Calculated properties

- ordered Sn₀.₄Si₀.₆ (Cm, #8): DFT (r2SCAN) density of states within about 0.4 eV of the Fermi energy 0.117 states/eV per atom
- TiVCo₂Si₂ (Pmn2₁, #31): DFT-PBEsol density of states within about 0.4 eV of the Fermi energy 0.801 states/eV per atom